IrIn8O8 [I4/mmm], neutral O vacancy, 34-atom cell | r2SCAN | density of states within about 0.4 eV of the Fermi energy 0.129 states/eV per atom | total magnetization of the cell 0.000 μB | largest atomic spin magnetic moment 0.000 μB
Gd3Ni3Al2Ga [Amm2, #38] | SevenNet-0 (machine-learned potential) | v_t (polycrystal) 1.723 km/s | elastic-constant Debye temperature T_D 219.3 K
Sr3SnGe2F18 [R32, #155] | PBEsol | average volume per atom 16 Å^3/atom
TiPtSi [Pnma, #62], Nb substitutional on Ti, 1-in-8 replacement | PBEsol | computed electronic gap between occupied and empty levels 0.000 eV
Cs2GeBr6 [Fm-3m, #225], (110) slab, slab thickness = 3.8 Å | PBEsol+D3 | computed min. direct gap 1.588 eV
LiNbO3-type LiReO3 | HSE12 | density of states within about 0.2 eV of the Fermi energy 0.345 states/eV per atom
YAgSe2 [P-3m1, #164], (11-20) slab, slab thickness = 4.0 Å | mBEEF (remark: doubtful: it includes the strain energy of another functional's geometry) | surface energy γ 0.3 J/m^2
Ir4Sn3Pb [Imm2, #44] | r2SCAN | average volume per atom 20 Å^3/atom
Fe4Co3 [I4/mmm], (100) surface, 7.0 Å film | r2SCAN | computed bandgap energy 0.0 eV
SnPbSeTe [C2] | PET-OMat-S (machine-learned potential) | formation enthalpy -0.4 eV/atom
KMgAgSe2 [P2/c, #13] | HSE06 | computed bandgap energy 2.9 eV
TiNb3Co8Al4 [Pm-3m, #221] | rSCAN (remark: doubtful: it includes the strain energy of another functional's geometry) | formation enthalpy -0.5 eV/atom
ScTiSi [P4/nmm] | r2SCAN | computed bandgap energy 0.0 eV
PbB2Se4 [I422, #97], (100) slab, slab thickness = 14.8 Å | r2SCAN | computed bandgap energy 2.0 eV
TaNb14Rh [P4/mmm, #123], neutral vacant Nb site (site 4 of 5), 32-atom cell, chemical potentials of the pure elements | PBEsol | formation energy 2.4 eV
monoclinic Ba2BiSbO6 | r2SCAN+rVV10 (remark: doubtful: it includes the strain energy of another functional's geometry) | BaBiO3–BaSbO3 mixing energy (P-1 endmembers as reference) -141.9 meV atom⁻¹